L12 FePd$_{3}$ (space group Pm-3m), Al substitutional on Fe, 1 out of 8; PBEsol; density of states within about 0.4 eV of the Fermi level 0.956 states/eV per atom; spin polarisation near the Fermi level -40.64 %; net spin moment of the cell 30 μB; largest spin moment on one atom 3.318 μB
Ti6GaSn2 (space group P31m), neutral Sn-on-Ti antisite (11-fold site), 27-atom cell, from the pure elements; HSE06 (remark: doubtful: it includes the strain energy of another functional's geometry); formation energy 1.7 eV
Hf$_{3}$N$_{4}$ (space group R-3m); HSE06; theoretical band gap 2.0 eV [experiment: Hf3N4 (cubic (c-Hf3N4), I-43d): band gap 1.8 eV]
VSnO2 (space group R-3m), (11-20) surface, 7.6 Å film; r2SCAN; theoretical band gap 0.0 eV
NiBiAsO$_{5}$ (space group P-1), Co substitutional on Ni, 1 out of 4; r2SCAN+rVV10; net spin moment of the cell 9 μB; largest spin moment on one atom 2.629 μB
RbICl (space group P-1), (100) surface, 4.6 Å film; HSE06; theoretical smallest direct gap 3.041 eV
Ba$_{3}$Pd$_{2}$PtMn$_{3}$Ga$_{3}$ (space group Cm); SevenNet-l3i5 (machine-learned potential); volume 25 Å³ per atom
NbPt$_{2}$ (space group Immm), Pb substitutional on Nb, 1 out of 9; vdW-DF3-opt1 (remark: doubtful: it includes the strain energy of another functional's geometry); substitution energy 3.0 eV